{"compound": "a Ga vacancy with added 2 H near the interface of Al2O3 on GaN(0001)", "system": "0.8 Å into the GaN from interface 1, the Ga face, (0001), of GaN against Al2O3", "method": "r²SCAN", "remark": "one site in one model; this method missed its lab check", "N-H bond length, charge state -1 [Å]": 1.025, "ωe of the N-H stretch, charge state -1 [1/cm]": 3348, "N-H stretch wavenumber with anharmonic correction, charge -1 [1/cm]": 3173, "harmonic N–²H stretching frequency, charge state -1 [1/cm]": 2447, "anharmonic N-D stretching frequency, charge state -1 [1/cm]": 2353}